CuAl2 (θ phase) (211) twin boundary with Sn on Al sites, substituting for Al 1.7 Å from the boundary plane, one solute atom per 0.74 nm²; r²SCAN (remark: not checked against measurements); impurity segregation energy with respect to a substitutional lattice site in bulk CuAl2 (negative if bound): 0.03 eV
Cl substituting for Cu at the coincidence interface of Al-terminated θ-CuAl2(001) with two sheets of graphene, one solute atom per 1.08 nm², matched at 3:20 surface cells, rotated by 15°, graphene strained by 3.5% and -0.4%; RPBE+D4 (remark: not checked against measurements; an idealized interface, with no sites tried inside the graphene; the solute relaxes over 1 Å off that site); E_seg at the most stable segregation site, relative to a substitutional site in bulk CuAl2 (negative if bound): -2.81 eV
Si substituting for Cu at the metastable form of the coincidence interface of Al-terminated θ-CuAl2(001) with Ta-terminated WC-type TaN(0001), one solute atom per 1.08 nm², matched at 3:15 surface cells, rotated by 15°, TaN strained by 0.1% and -3.7%; RPBE (remark: not checked against measurements; an idealized interface, with no sites tried inside the TaN; the clean interface may be only metastable); E_seg at the most stable segregation site, relative to a substitutional site in bulk CuAl2 (negative if bound): -1.05 eV
Mn substituting for Cu at the coincidence interface of Al-terminated θ-CuAl2(001) with O-terminated α-quartz SiO2(0001), substituting on the most compressed Cu site, one solute atom per 1.08 nm², matched at 3:5 surface cells, rotated by 15°, SiO2 strained by 3.5% and -0.4%; r²SCAN (remark: not checked against measurements; an idealized interface, with no sites tried inside the SiO2; the partner has distorted); impurity segregation energy with respect to a substitutional lattice site in bulk CuAl2 (negative if bound): 0.52 eV
Cl substituting for Cu at the coincidence interface of Al-terminated θ-CuAl2(001) with TiN(001), substituting for Cu 1.3 Å from the interface plane, one solute atom per 0.72 nm², matched at 1:4 surface cells, rotated by 0°, TiN strained by 0.3% and 0.3%; r²SCAN (remark: not checked against measurements; an idealized interface, with no sites tried inside the TiN; the solute relaxes over 1 Å off that site); impurity segregation energy with respect to a substitutional lattice site in bulk CuAl2 (negative if bound): -1.04 eV
Cl substituting for Cu at the coincidence interface of Al-terminated θ-CuAl2(001) with Ti(0001), one solute atom per 1.08 nm², matched at 3:15 surface cells, rotated by 15°, Ti strained by 0.1% and -3.6%; RPBE (remark: not checked against measurements; an idealized interface, with no sites tried inside the Ti; the partner has distorted; the interface was relaxed in a higher electronic state; the solute relaxes over 1 Å off that site); E_seg at the most stable segregation site, relative to a substitutional site in bulk CuAl2 (negative if bound): -2.23 eV